Simulation summary

a-Al₂O₃ (7.2 OH/nm²), bis(tert-butylimido)bis(dimethylamido)molybdenum adsorbed on a full inhibitor layer of ethanol (bound by EtOH + OH* → C2H5O* + H2O; 5.4 per nm²), surface cell area 1.11 nm², p = 10 Pa
functional: transition-state theory on r2SCAN+rVV10
remark: not checked against measurements; crowded by its periodic images; one patch of a glass that a learned potential made; the slab has a lower form; with estimated vibrations
log10 of the equilibrium fractional coverage by the intact molecule, ignoring reactions (250 °C): -8.6

clean Mo(110), bis(acetylacetonato)dioxomolybdenum adsorbed on a full inhibitor layer of bis(dimethylamino)dimethylsilane (bound by SiMe2(NMe2)2 → SiC6H17N2* + ½ H2; 2.0 per nm²), surface cell area 1.54 nm², p = 10 Pa
functional: transition-state theory on optB88-vdW//r2SCAN+rVV10
remark: not checked against measurements; it binds more strongly between the inhibitors; the adsorbed precursor is ionized, so this holds only at about one per cell; with estimated vibrations
log10 of the equilibrium fractional coverage by the intact molecule, ignoring reactions (250 °C): -2.3

methyl-terminated amorphous SiO₂ with residual OH (2.8 Si-CH₃ and 1.4 OH per nm²), a model of SiOCH, tricarbonyl(trimethylenemethane)ruthenium adsorbed on a full inhibitor layer of tris(dimethylamino)(methyl)silane (bound by SiMe(NMe2)3 + H* → SiC5H15N2* + C2H7N; 0.7 per nm²), surface cell area 1.45 nm², p = 10 Pa
functional: transition-state theory on ωB97M-V//r2SCAN+rVV10
remark: not checked against measurements; one patch of a glass that a learned potential made; the slab may have a lower form; with estimated vibrations
log10 of the equilibrium fractional coverage by the intact molecule, ignoring reactions (250 °C): -8.8

clean Cu(111), (diisopropylamino)silane adsorbed on a full inhibitor layer of aniline (bound by aniline → C6H6N* + ½ H2; 5.4 per nm²), surface cell area 1.48 nm², p = 10 Pa
functional: transition-state theory on optB88-vdW//r2SCAN+rVV10
remark: not checked against measurements; with estimated vibrations
log10 of the equilibrium fractional coverage by the intact molecule, ignoring reactions (250 °C): -8.8

amorphous Si₃N₄ with surface densities of 4.3 NH₂ and 4.3 NH per nm², dicarbonyl(methylcyclopentadienyl)(nitrosyl)molybdenum adsorbed on a full inhibitor layer of acetic acid (bound by AcOH + NH2* → C2H3O2* + NH3; 4.3 per nm²), less one molecule per cell,, surface cell area 1.16 nm², p = 10 Pa
functional: transition-state theory on r2SCAN+rVV10
remark: not checked against measurements; one patch of a glass that a learned potential made; the slab has a lower form; with estimated vibrations
log10 of the equilibrium fractional coverage by the intact molecule, ignoring reactions (250 °C): -6.5

bare Ru(0001), TaCl5 adsorbed on a full inhibitor layer of aniline (bound by aniline → C6H6N* + ½ H2; 1.9 per nm²), less one molecule per cell,, 1.57 nm² cell, gas at 10 Pa
functional: transition-state theory on rev-vdW-DF2//r2SCAN+rVV10
remark: not checked against measurements; with estimated vibrations
log10 of the equilibrium fractional coverage by the intact molecule, ignoring reactions (400 °C): 0.0

pristine TiN(100), MoO2Cl2 adsorbed on a full inhibitor layer of benzotriazole (bound by benzotriazole → C6H4N3* + ½ H2; 5.0 per nm²), surface cell area 1.78 nm², p = 10 Pa
functional: transition-state theory on r2SCAN+rVV10
remark: not checked against measurements; its electronic state is in doubt; with estimated vibrations
log10 of the equilibrium fractional coverage by the intact molecule, ignoring reactions (400 °C): -9.8

amorphous HfO2 with 6.7 OH per nm², MoCl5 adsorbed on a full inhibitor layer of aniline (bound by aniline + OH* → C6H6N* + H2O; 4.2 per nm²), 1.19 nm² cell, gas at 10 Pa
functional: transition-state theory on optB88-vdW//r2SCAN+rVV10
remark: not checked against measurements; one patch of a glass that a learned potential made; the adsorbed precursor is ionized, so this holds only at about one per cell; with estimated vibrations
log10 of the equilibrium fractional coverage by the intact molecule, ignoring reactions (400 °C): -6.1